Simulation summary

When [MnCl$_{4}$(H$_{2}$O)$_{2}$]− in water (octahedral, quintet) is calculated with B3LYP-D4/C-PCM with no outer waters, the shortest bonded Mn–Cl distance is 2.321 Å, the largest manganese–chlorine bond distance is 2.327 Å and the length of the Mn–O(aqua) bond is 2.329 Å.

When a surface Rh atom (bonded to 2 H and 9 Rh; 0.1 Å above the adsorbate-free surface's top heavy atom; one of 6 alike) beside reacted trisilylamine (split into H3NSi3 (on Rh) and 6 × H (on Rh)) on adsorbate-free Rh (111) facet (coverage 1.01 per nm²) is calculated with r2SCAN on r2SCAN+rVV10 geometries (remark: other products may be lower), the Rh Bader charge (ground state) is 0.05 e, the Bader charge on core-ionised Rh, counting the hole's positive charge is -0.08 e and the difference between the highest and lowest initial-state Rh 3d5/2 shifts of like atoms is 0.07 eV.

When an O atom (bonded to 3 In and 1 Ga at 1.88 to 2.34 Å) in In-Ga-O in the amorphous phase (In:Ga at. ratio 3:1) (defect-free, quenched sample 4) is calculated with HSE06 on r2SCAN geometries (remark: such values missed their lab check; a learned potential made the glass), the ¹⁷O C_Q is -3.02 MHz.

We ran harmonic transition-state theory on RPBE//rev-vdW-DF2 on the reaction SiCl3OCH(CH2N(CH3)2)(CH3)* → SiCl2OCH(CH2N(CH3)2)(CH3)* + Cl* on Ni/Si-terminated NiSi(111) (remark: it probably has a faster way to split) and found that its log10 of the reverse rate constant in s⁻¹ at 300 °C, per site at unit coverages is -5.6 and its log10 of the reactive sticking probability at 300 °C is -19.2.